Computed values

RuCuAl2(110) slab (Fm-3m), film 8.4 angstroms in thickness by vdW-DF-C09 (remark: doubtful: it includes the strain energy of another functional's geometry) => surface energy 1.9 J/m²
CaBiO3(010) slab (P2_1/c), film 12.0 angstroms in thickness by DFT (r2SCAN) => ionization potential 5.7 eV
TaRuAu(110) slab (I4mm), film 7.0 angstroms in thickness by N12 => surface energy 2.0 J/m²
Cs2Rb2HgBi2 (R-3m), Sb substituting for Bi, 25% Sb by DFT (r2SCAN) => calculated widest gap near the Fermi level 0.758 eV, calculated gap between filled and empty levels 0.758 eV
ZrNb3Al2C2 (P3m1), P incorporated on the C sublattice (next to 3 Nb and 3 Zr), 1/8 substitution by DFT (r2SCAN) => density of states within about 0.4 eV of the Fermi level 0.386 states/eV per atom
Ga7P3As2Sb2 (P1), neutral missing Sb atom (site 2 of 2), 28-atom host supercell, chemical potentials taken from the elemental phases by SevenNet-l3i5 (machine-learned potential) => defect formation energy 1.9 eV
Cu3Zn (C2/m), neutral Cu on the Zn site, 32-atom supercell by HSEsol => density of states within about 0.4 eV of the Fermi level 0.207 states/eV per atom
SC16 GaAs(001) slab, film 6.9 angstroms in thickness by hybrid DFT (HSE06) => calculated smallest direct gap 2.301 eV [observed: bulk GaAs (sphalerite, F-43m): band gap = 1.43 eV (at Γ)]
Ni5Zn2As(100) slab (I4/mmm), film 5.4 angstroms in thickness by r2SCAN+rVV10 => work function 4.8 eV
Ca4Mg (Cc), neutral Mg vacancy, 30-atom cell, Ca-rich by hybrid DFT (HSE06) (remark: doubtful: it includes the strain energy of another functional's geometry) => defect formation energy 0.5 eV
Hf2Pt9In (P4/mmm) by DFT-PBEsol => volume 16 Å³ per atom
Ca5Ag4Zn (P4/mmm), (101) surface, 3.6 Å film by DFT-PBEsol => density of states within about 0.2 eV of the Fermi level 0.678 states/eV per atom